Computed values

compound  space group  method  remark  energy of mixing from VMoS4 and TiMoS4 in the C2/m structure [meV/atom]
Mo₂VTiS₈  P-1, #2  vdW-DF  doubtful: the cell and its end members may not have kept one structure  3.106